Crystal; Symmetry; System; Method; Remark; Result
OH-terminated amorphous SiO₂ (4.1 OH nm⁻²); -; "band of the Si-O stretch of OH bonded to Si (mixed with the bend of OH bonded to Si; motion of the slab's own bonds; the higher in wavenumber of 2 such; one mode per cell) at the reacting site before the step O-H* + Si(nPr)(OMe)3 → O-Si(OMe)3* + C3H8, 1.5 nm² cell"; DFT-PBEsol; "such values missed their lab check in r2SCAN+rVV10; one small patch, and a learned potential made the glass"; ω_harm 1057 cm⁻¹
wurtzite AlN; P6₃mc; Mo substitutional on Al (Mo(Al)), charge +1, spin 1, about C3v symmetry, nucleus: Mo with 4 N at 1.96 to 2.06 Å, part of the defect and with the most spin; r²SCAN on HSE06 geometries; "transition-metal guests' couplings missed their lab check; the orbital term is left out, and may be large"; "isotropic ⁹⁵Mo hyperfine coupling a 66.0 MHz; molybdenum-95 axial hyperfine coupling b (A∥ = a + 2b) -8.14 MHz"
rutile TiO2 with 4 interstitial H and 1 Ti vacancy in 16 formula units; -; lowest arrangement found, stress-free, space group P1, the ideal rutile cell's axes a ≤ b; r²SCAN+rVV10; "this method missed its lab check; the rutile cell can't hold a distortion that may lower it; the cell is polar, so this may be a frozen ferroelectric's response; undoped rutile TiO2 comes out much too soft"; "soft phonon frequency for polarization along a 64 cm⁻¹; b-axis soft-mode frequency 64 cm⁻¹; soft-mode frequency (E ∥ c) 67 cm⁻¹; soft-mode dielectric strength normalised to the sum over all polar phonons (E ∥ a) 0.34; ratio of the soft-mode dielectric strength to the ionic permittivity along b 0.38; fraction of the c-axis ionic permittivity due to the soft mode 0.37"
Ge(100)-(2×1) with every dimer capped by one OH and one H, the OH groups aligned on one side of the row; -; "In atom (in C2H6In; bonded to 2 C, and to 2 O of the surface) of the adsorbed product of the step O-H* + InMe3 → O-InMe2* + CH4, coverage 0.78 per nm²"; PBEsol ΔSCF on r²SCAN+rVV10 geometries; "not checked against measurements; the product may have lower forms"; indium 3d5/2 core-electron binding energy relative to that of In bonded to 3 C in an isolated In(CH₃)₃ molecule -1.36 eV
chlorinated (1̄11)-oriented slab of monoclinic HfO₂ with 9.2 × 10¹⁴ chlorine atoms per cm²; -; reaction Hf* + 4 Cl* + 3 NH3(g) → Hf vacancy + HfCl(NH2)3(g) + 3 HCl(g) at a top Hf atom (originally bonded to 4 O and 3 Cl), 1.31 nm² cell; HSE06-D3(BJ)//r²SCAN+rVV10; "r2SCAN+rVV10 missed its lab check on which materials etch; includes the strain of a crowded layer; may include a rearrangement of the surface"; overall reaction energy per removed atom 4.84 eV
rhombohedral LaAlO3; R-3c; Ti on Al's site, in its lowest form at each charge; DFT-r2SCAN; "rough, as the host's stress is far from linear; the supercell may bias an open shell's anisotropy; not checked against measurements"; "lowest eigenvalue of the elastic dipole tensor in charge state 0 (positive for lattice expansion) 6.3 eV; median of the three elastic dipole tensor eigenvalues for the defect with charge 0 (positive when the crystal tends to expand) 12.0 eV; maximum eigenvalue of the elastic dipole tensor Pij for q = 0 (positive = expansive) 13.5 eV"
H-adatom-decorated Zr_Mo in isolated 1L 2H-MoSe₂; -; -; DFT-HSE06; "the same atoms are lower as another defect; the spin is unsure; such sites, shapes and spins missed their lab check"; total spin magnetization for charge state +1 2 Bohr magnetons
reaction Mo(acac)3* + H* → Mo(acac)2* + Hacac* on Mo(110) precovered with 9.1 H per nm²; -; 1.75 nm² cell, Hacac: acetylacetone (enol), acac: acetylacetonate; harmonic transition-state theory on r²SCAN+rVV10//rev-vdW-DF2; "the same calculation in rev-vdW-DF2 missed its lab check on clean surfaces' barriers; the barrier may be too low, as DFT didn't follow the whole path; DFT didn't follow the whole path; may be too fast, as any rise to the separated fragments isn't counted"; "log10 k_fwd (s⁻¹ per site, unit coverages) at 200 °C -18.9; log10 k_fwd (s⁻¹ per site, unit coverages) at 300 °C -13.3; log10 k_fwd (s⁻¹ per site, unit coverages) at 400 °C -9.3"
individual Na atom on an uncovered InP(110) substrate; -; -; transition-state theory on rev-vdW-DF2 with r²SCAN+rVV10's prefactor; the same calculation in r2SCAN+rVV10 missed its lab check on barriers; "adatom hop rate per path along the second-easiest diffusion direction at 25 °C 490 s⁻¹; adatom hop rate per path along the second-easiest diffusion direction at 100 °C 46000 s⁻¹; adatom hop rate per path along the second-easiest diffusion direction at 250 °C 8.2e+06 s⁻¹; adatom hop rate per path along the second-easiest diffusion direction at 400 °C 1.5e+08 s⁻¹"
BH₂/Ir(211) with 1.6 acac nm⁻² preadsorbed; -; 1.82 nm² cell, acac: acetylacetonate; rev-vdW-DF2; "this method missed its lab check on clean surfaces; the layer rearranges into a lower form than its reference; an adsorbed state may be short-lived; the search may have missed a lower arrangement of the layer; the clean surface's cell may differ in width"; E_ads − E_ads(clean surface), positive if weaker 0.09 eV
gaseous ClNO2; -; name: nitryl chloride; binary-encounter-Bethe (BEB) theory on G0W0 levels//ωB97X-D3(BJ); this method missed its lab check; total electron ionization (EI) cross-section maximum 7.52 Å²
Pd₂In; Pnma; -; r²SCAN + Boltzmann transport; this method missed its lab check; "ρph along the a axis at 373 K 29.4 micro-ohm cm; phonon-limited electrical resistivity along b at 373 K 12.6 micro-ohm cm; ρph along the c axis at 373 K 9.25 micro-ohm cm; direction-averaged phonon-limited resistivity at 373 K 13.5 micro-ohm cm"
the aqueous cleavage of the Si-N bond of Si(NH2)3-NHSiH3 (a cluster model of silicon nitride) by water (helped by H3PO4); -; 3 further explicit waters, etchant at 1 mol/L, associative path; PBE0-D3(BJ)/SMD//B3LYP-D4; "this method missed its lab check; the change with temperature is unreliable; probably overstates the barrier, as another protonated group would leave first; a lower path may exist; ωB97M-V's Si-N barriers are far below those from measured etch rates"; "log10(k_Eyring/s⁻¹) per bond at 80 °C with 1 mol/L etchant 7.6; log10(k_Eyring/s⁻¹) per bond at 160 °C with 1 mol/L etchant 8.5"
Si(100)-(2×1), with one H on each dimer atom, after adding 5.1 HF per nm²; -; one impact of a neutral 25 eV Ar atom, incident along the normal, on a line that passes 1.55 Å from F 0.4 Å above the top and 1.44 Å from Si 0.5 Å below the top, slab at 0 K, at the moment of the greatest force on the projectile; PBEsol on r²SCAN geometries; "not checked against measurements; one trajectory, not a mean"; potential energy referenced to the undisturbed surface and a distant projectile 3.92 eV
Hf; P63/mmc; Pt on Hf's site at the I2 stacking fault on (0001); DFT-r2SCAN; "this method missed its lab check; a lower structure may be missing"; change in fault energy per 1% of sites, estimated for a dilute random solid solution -21.0 mJ/m²
Ta at the coincidence interface of Ru(0001) with N-terminated wurtzite AlN(000-1); -; one solute atom per 0.76 nm², matched at 4:3 surface cells, rotated by 30°, AlN strained by 0.5% and 0.5%; DFT-r2SCAN; "not checked against measurements; an idealized interface, with no sites tried inside the AlN; includes a transfer of charge that parted faces wouldn't have"; solute free-surface segregation energy, AlN fracture surface vs bulk Ru substitutional site (negative if favourable) -2.78 eV